Simulation summary

Q: What does DFT-r2SCAN give for the (001) surface of LaGa3 [C2/m] (6.9 Å film)?
A: The surface energy per unit area is 1.07 J/m2.

Q: What does DFT-PBEsol give for the (001) surface of LuPtAl [Pnma] (11.5 Å film)?
A: The surface energy per unit area is 1.74 J/m2.

Q: What does DFT-HSE06 give for the (10-10) surface of TiPdSi [#189] (3.7 Å thin film) (remark: doubtful: it includes the strain energy of another functional's geometry)?
A: The surface energy per unit area is 2.07 J/m2.

Task: estimate the vdW-DF2 result for the (0 0 1) surface of CoNiSi₂ [#4] (8.8 Å thin film) (remark: doubtful: it includes the strain energy of another functional's geometry).
Answer: surface energy per unit area 0.65 J/m2